Computed values

With HISS, we obtain for the C interstitial near the SiO2/4H-SiC(11-20) interface (in SiO2 (amorphous), d = 4.7 Å from interface 1, bonded neighbours 2 O + 1 Si and 1 O + 2 Si in charge states +2 and -2, respectively) (remark: one site in one model; includes a wider rearrangement of the stack; not converged with the cell's size; its depth differs with its charge; the same calculation in HSE06 missed its lab check) a (0/-1) charge transition level above the VBM of 4H-SiC of 2.71 eV.